First-principles data

According to DFT (PBE), MgCdZn4O6 (P2/m) (+1.6% biaxial strain in the (001) plane) has an average electron effective mass of 0.18 m_0. At the DFT (PBE) level, MgP2Cr2O10 (P1, #1) (with the lattice vectors of MgP2Mo2O10) shows a magnetic moment per atom of 0.3 μB/atom. According to PET-MAD-S 1.6 (machine-learned potential), Cs2PdAuF6 (Fm-3m, #225) has a formation energy per atom of -2.0 eV atom⁻¹. According to DFT (PBE), AlScInN3 (P3m1, #156) has an average electron effective mass of 0.53 m_0. At the DFT (PBE) level, NbAl5 (P6322) shows a density of 3.850 g/cm^3, a mean nearest-neighbor separation of 2.810 angstrom, a unit-cell parameter a of 5.007 angstrom, a unit-cell parameter c of 9.050 angstrom and an average distance from the Nb site to its 12 nearest neighbors of 2.849 angstrom. At the DFT (PBEsol) level, a 2D sheet of SnPtSe4 shows an ionization potential (IP) of 5.5 eV. At the WC level, GaAlSbBi (P3m1, #156) shows a frequency of the lowest Γ-point optical mode (negative values denote imaginary frequencies) of 30.99 1/cm. At the DFT (PBE) level, a 2D sheet of Cd2PCl (uniaxially strained in-plane by +0.8%, normal to a shortest lattice vector) shows a mean nearest-neighbor separation of 2.565 angstrom, a thickness between the outermost atoms of 3.809 angstrom, a shortest center-to-vertex distance in the Cl coordination polyhedron of 2.769 angstrom, a distance from Cl to its farthest first-shell neighbor of 2.801 angstrom and a resulting in-plane strain in the transverse direction of -0.623 %. According to DFT (PBEsol), SnSi11 (C222, #21) ((001) plane strained biaxially by -0.75%) (remark: doubtful) has an energy relative to the unstrained structure of 1.480 meV atom⁻¹. At the HSE06@PBE level, ordered Ga0.875Al0.125P (P-4m2, #115) shows a calculated E_g (direct) of 2.228 eV. At the r2SCAN+rVV10 level, nevskite (BiSe) (P-3m1) (-2.4% biaxial strain in the (0001) plane) shows a calculated bandgap of 0.0 eV. According to DFT (PBE), SnZnO2 (P3m1, #156) has a formation energy per atom of -1.2 eV atom⁻¹. According to DFT (PBE), BaCaSn2O6 (P4/mmm, #123) has an elastic stiffness constant C33 of 267.4 GPa, an elastic stiffness constant C44 of 69.47 GPa, a polycrystalline Poisson's ratio ν (Hill average) of 0.258, an aggregate compressional wave velocity V_P of 6.407 km s⁻¹, a transverse acoustic velocity v_T in polycrystalline form of 3.659 km s⁻¹ and a Debye temperature from elastic constants of 501.6 K. According to DFT (PBE), ordered Hf0.75Zr0.25O2 (P-42m, #111) has a unit-cell parameter a of 5.087 angstrom, a unit-cell parameter c of 5.241 angstrom, a density of 9.238 g/cm^3, a mean nearest-neighbor separation of 2.063 angstrom, a shortest center-to-vertex distance in the O coordination polyhedron of 2.056 angstrom and a distance from O to its farthest first-shell neighbor of 2.084 angstrom. At the PET-MAD-S 1.6 (machine-learned potential) level, perovskite Ti3AlC shows a formation energy per atom of -0.7 eV atom⁻¹. According to DFT (r2SCAN), double perovskite Ba2CaIrO6 (ε = +2.4% along [001], all other strain components zero) (remark: not the ground state) has a magnetic moment per atom of 0.3 μB/atom. At the DFT (PBEsol) level, lanthanum yttrium oxide (LaYO3) (P-3m1, #164) ((0001) plane strained biaxially by +1.5%) shows an energy relative to the unstrained structure of 4.873 meV atom⁻¹ and a half-trace of the in-plane stress tensor (compression negative) of 3.617 GPa. At the RPBE level, Li3Al2 (R-3m, #166) shows a calculated bandgap of 0.0 eV. According to DFT (PBEsol), cubic Ba2BiTaO6 (under uniaxial strain of +0.75% in the [001] direction) has a reciprocal of the direction-averaged inverse hole effective mass of 0.360 m_0. At the DFT (PBEsol) level, NaAuC2N2 (R-3, #148) shows an average electron effective mass of 0.21 m_0. According to DFT (PBE), TaNb2C3 (C2/m, #12) (C2/m ordering, 39% unlike pairs) has a calculated bandgap of 0.0 eV. At the hybrid DFT (HSE06) level, VSnS4 (P3m1, #156) shows a calculated bandgap of 0.3 eV. At the DFT (r2SCAN) level, Ba4Zr3SnO12 (P4/mmm, #123) ((001) plane strained biaxially by +2%) shows an average electron effective mass of 0.60 m_0. According to DFT (PBE), a sheet of CrOCl has a magnetic moment per atom of 1.0 μB/atom.